* diamond-cubic Sn, (110) surface plane, H-capped slab of thickness 11.8 Å: DFT-PBE electron affinity χ 4.0 eV